Calculated properties

Compound, Space group, Case, Functional, Remark, Result
monoclinic HfO2, P21/c, Ca on Hf's site next to a vacancy of O, hybrid DFT (HSE06), at or just beyond a band edge in HSE06, transition level above valence band (-2/-3) 5.73 eV; transition level below conduction band (-2/-3) -0.05 eV
monoclinic GaTe, No. 12, "Te vacancy, 4i position, fractional coordinates 0.34, 0, 0.32", hybrid DFT (HSE06), -, transition level above valence band (+2/0) 0.11 eV; transition level below conduction band (+2/0) 1.57 eV; transition level above valence band (0/-1) 0.93 eV; transition level below conduction band (0/-1) 0.75 eV; transition level above valence band (-1/-2) 1.17 eV; transition level below conduction band (-1/-2) 0.51 eV
rhombohedral SbAsTeSe₂, No. 160, "N at the Se position, crystallographic site 3a located at 0, 0, 0.39", DD-RSH-CAM, -, transition level above valence band (0/-1) 0.00 eV; transition level below conduction band (0/-1) 0.33 eV
cubic Y₂O₃, -, Zr at the Y position paired with Ge at the Y position, hybrid DFT (HSE06), -, transition level above valence band (+2/0) 3.30 eV; transition level below conduction band (+2/0) 2.35 eV; transition level above valence band (0/-1) 4.82 eV; transition level below conduction band (0/-1) 0.84 eV; transition level above valence band (-1/-2) 5.08 eV; transition level below conduction band (-1/-2) 0.58 eV
rhombohedral Bi₂GeSe₄, No. 166, "Se vacancy, on the 6c site with fractional coordinates (0, 0, 0.13)", r2SCAN+rVV10 with HSE06 band edges, further charges may be stable, transition level above valence band (+2/0) 0.67 eV; transition level below conduction band (+2/0) 0.18 eV
rhombohedral ZrS₂, No. 166, "N at the S position, on the 6c site with fractional coordinates (0, 0, 0.21)", hybrid DFT (HSE06), further charges may be stable, transition level above valence band (+1/-1) 0.12 eV; transition level below conduction band (+1/-1) 1.52 eV
tetragonal MgHgSi₂P₄, No. 82, Al at the Mg position, hybrid DFT (HSE06), -, transition level above valence band (+1/0) 2.17 eV; transition level below conduction band (+1/0) 0.03 eV
cubic ordered Cd₀.₂₅Zn₀.₇₅Te, No. 215, N at the Te position, r2SCAN+rVV10 with HSE06 band edges, -, transition level above valence band (0/-1) 0.08 eV; transition level below conduction band (0/-1) 1.96 eV